Simulation summary

r2SCAN+rVV10 predicts that the (010) surface of InGa2P2Sb in Imm2 (6.2 Å film) has a work function of 4.7 eV.